Calculated properties

Formula, Space group, Theory, Result
Rb3Co2Cl8, "R-3m, no. 166", r2SCAN+U+rVV10, electric field gradient Vzz at Co -7.77 ×10²¹ V/m²; quadrupole asymmetry parameter for cobalt 0.18; magnitude of the Co quadrupole coupling constant 78.9 MHz; highest-frequency Co NQR line 16.9 MHz
Sc2Fe3Ga4, "Fmmm, no. 69", r2SCAN, n(Sc 3d) per atom summed over filled states 1.9; EF-referenced center of mass of the occupied Sc 3d partial DOS -1.82 eV; n(Fe 3d) per atom summed over filled states 6.8; EF-referenced center of mass of the occupied Fe 3d partial DOS -2.39 eV; n(Ga 4s) per atom summed over filled states 1.2; EF-referenced center of mass of the occupied Ga 4s partial DOS -6.56 eV